{"compound": "MnFePdNi", "space_group": "P3m1", "method": "DFT-PBEsol", "density of states within about 0.2 eV of the Fermi level [states/eV per atom]": 1.284, "mean Fermi velocity [10⁵ m/s]": 2.679, "Drude plasma energy (mean over directions) [eV]": 5.344, "Drude plasma energy (in the basal plane) [eV]": 5.984, "Drude plasma energy (along c) [eV]": 3.753, "resistivity times mean free path, ρλ (mean over directions) [10⁻¹⁶ Ω m²]": 5.951}